## BiTaO4 (I41/amd)
PBEsol results
median photon energy of the optical transitions: 6.787 eV

## NaAlTiSe₄ (I4̄)
r²SCAN results
median photon energy of the optical transitions: 4.280 eV